Simulation summary

F<sub>12</sub>MnMo<sub>2</sub> (space group P-1), (011) surface plane, F termination above F and F, from the bulk band edges / HSE06 / electron affinity: 6.21 eV